Simulation summary

Crystal; Symmetry; System; Theory; Remark; ¹⁷⁷Hf isotropic hyperfine parameter a_iso [MHz]; ¹⁷⁷Hf anisotropic hyperfine parameter b (A∥ = a + 2b) [MHz]
monoclinic HfO2; P2_1/c; complex of hafnium-site zirconium and hafnium-site scandium, charge 0, spin 1/2, about C1 symmetry, nucleus: Hf with 7 O at 2.04 to 2.23 Å, 2.23 Å from the atom with the most spin; HSE06; the isotropic part lacks core polarization; -14.2; -0.67